[DFT-r2SCAN] O6SnSr2Zr [I4/m] (remark: doubtful: it includes the strain energy of another functional's geometry): energy of formation = -3.1 eV/atom
[MS2] niobium metal (Nb): bulk modulus = 182 GPa; vs measured: bulk modulus 170 GPa (polycrystal, 293 K)
[optB86b-vdW] Ge2PbV [P-4m2], constrained to the PbSiGe2 lattice: net moment = 0.2 μB/atom
[DFT-r2SCAN] F7Li2Ni2 [Ima2]: largest spin moment on one atom = 2.140 μB
[HSE06@PBE] Al2BiLaO6 [P4/nbm]: calculated band gap = 4.3 eV
[PBE0@PBE] S3SeW2, ultrathin sheet: calculated band gap = 3.1 eV
[PBE+U] CdF6FeNa [P321]: energy of formation = -2.7 eV/atom
[DFT-PBEsol] Ag2Nb8O21 [C2/m]: volume = 11 Å³/atom